{"compound": "Sc4SiTe", "space_group": "C2/c, monoclinic", "method": "r²SCAN", "volume [A^3/atom]": 21.6}
{"compound": "Sr3LaAu4", "space_group": "Im-3m", "method": "r²SCAN", "E_f [eV per atom]": -0.78}
{"compound": "C9H13Cl2CuN3", "space_group": "P-1", "method": "HSE06", "theoretical band gap Eg [eV]": 3.22}
{"compound": "Hf2Mg", "space_group": "I4/mmm, tetragonal", "method": "r²SCAN", "remark": "metallic, and in good metals electrons carry most of the heat", "Pugh ratio (K/G)": 1.55, "P-wave velocity VP [km s⁻¹]": 3.79, "speed of sound (transverse waves) [km s⁻¹]": 2.23, "Debye sound velocity vD [km s⁻¹]": 2.48, "T_Debye [K]": 260, "minimum lattice thermal conductivity κ_min [W m⁻¹ K⁻¹]": 0.57}
{"compound": "Ag2MnGeSe4", "space_group": "Pmn21", "method": "r²SCAN+rVV10", "K0 [GPa]": 51}
{"compound": "CoCrHf", "space_group": "Amm2, orthorhombic", "method": "r²SCAN", "E_f [eV per atom]": -0.08}
{"compound": "C10H8I3N2Sb", "space_group": "P-1, triclinic", "method": "r²SCAN+rVV10", "Vzz(Sb) [×10²¹ V/m²]": 20.2, "asymmetry parameter η of the Sb EFG tensor": 0.39, "unsigned quadrupole coupling constant (QCC) of Sb [MHz]": 266, "highest nuclear quadrupole resonance frequency of antimony [MHz]": 77.5}
{"compound": "C24H48N2O2", "space_group": "P-1", "method": "r²SCAN+rVV10", "K0 [GPa]": 12}
{"compound": "CaF10Sr4", "space_group": "I4/m, tetragonal", "method": "r²SCAN", "unsigned quadrupole coupling constant (QCC) of Ca [MHz]": 0.021, "highest nuclear quadrupole resonance frequency of calcium [MHz]": 0.004}
{"compound": "As4La2Rh3Ti", "space_group": "P-4m2, tetragonal", "method": "r²SCAN", "unscreened Drude plasma energy [eV]": 2.67, "lowest unscreened intraband plasma energy over electric-field directions [eV]": 0.69, "lowest volume plasmon energy Ep [eV]": 16.61, "total solar absorptance of an opaque surface [%]": 50, "fraction of daylight transmitted by a 10-nm-thick film [%]": 30, "width of the hyperbolic region [eV]": 0.00}
{"compound": "RbBa2NpS5", "space_group": "Immm", "method": "r²SCAN+rVV10", "average net Bader charge per Rb atom [e]": 0.85, "average net Bader charge per Ba atom [e]": 1.49, "average net Bader charge per Np atom [e]": 2.03, "average net Bader charge per S atom [e]": -1.17}
{"compound": "Cu2Mg2Sr", "space_group": "C2/m, monoclinic", "method": "r²SCAN", "orbital-resolved DOS at EF for Sr 4d (eV⁻¹ per Sr atom)": 0.74, "orbital-resolved DOS at EF for Cu 3d (eV⁻¹ per Cu atom)": 0.066}